{"compound": "NbPtS₂Te₂", "space_group": "P1", "method": "HSE06+D3(BJ)", "DOS within ~0.4 eV of EF [states/eV per atom]": 0.416}
{"compound": "Ti3Pt", "space_group": "Pm-3n", "system": "Fe substituting for Ti, 1 in 24", "method": "SOGGA", "DOS within ~0.4 eV of EF [states/eV per atom]": 1.105, "near-EF spin polarization [%]": 0.18, "M_tot per cell [μ_B]": 0.453, "maximum spin magnetic moment on a single atom [μ_B]": 1.020}
{"compound": "Sc₈SiAs₃Te₄", "space_group": "R3̄m", "system": "point defect I(Te) (site 1 of 2), site fraction 1/8", "method": "SG4", "DOS within ~0.4 eV of EF [states/eV per atom]": 0.439}
{"compound": "NbSeS", "space_group": "Cm", "method": "rev-vdW-DF2", "DOS within ~0.4 eV of EF [states/eV per atom]": 0.743}
{"compound": "Hf₂Cr₃Mn", "space_group": "R3̄m", "system": "point defect Va(Hf)⁰, simulation box of 24 atoms", "method": "DFT-HSE06", "DOS within ~0.4 eV of EF [states/eV per atom]": 0.629}
{"compound": "211 MAX phase Nb₂AlC", "method": "AM05", "DOS within ~0.4 eV of EF [states/eV per atom]": 0.375}
{"compound": "V₆MnRu", "space_group": "Amm2", "method": "DFT-PBEsol", "DOS within ~0.4 eV of EF [states/eV per atom]": 0.864}
{"compound": "HfZrTaTe4Se2", "space_group": "Cm", "method": "HSE06+D3(BJ)", "DOS within ~0.4 eV of EF [states/eV per atom]": 0.306, "excess enthalpy over a mechanical mixture of Cm HfZrTaTe₆ and Cm HfZrTaSe₆ [meV/atom]": 3.349}
{"compound": "MnFeSi₂", "space_group": "P4/mmm", "system": "point defect Si(Fe)⁰, simulation box of 32 atoms", "method": "DFT (LDA)", "DOS within ~0.4 eV of EF [states/eV per atom]": 0.645}
{"compound": "BaMgAg₂In", "space_group": "I4̄m2", "system": "point defect Cs(Ba), site fraction 1/5", "method": "r²SCAN+SOC", "DOS within ~0.4 eV of EF [states/eV per atom]": 0.529}
{"compound": "Ba₂Au₃Ge", "space_group": "Pmm2", "system": "point defect Pd(Au) (next to 3 Au), 16.7% Pd doping", "method": "DFT-PBEsol", "DOS within ~0.4 eV of EF [states/eV per atom]": 0.515}
{"compound": "B2 TiRu", "system": "point defect Fe(Ru), site fraction 1/16", "method": "DFT-PBEsol", "DOS within ~0.4 eV of EF [states/eV per atom]": 0.308}